Computed values

MACE-MPA-0 (machine-learned potential) run on V4ZnC3 (space group P6_3/mmc, No. 194) finished: mean atomic volume = 10.5 A^3/atom
LDA run on ordered Ge0.5Si0.5O2 (space group Cmmm, No. 65) finished: mean atomic volume = 8.5 A^3/atom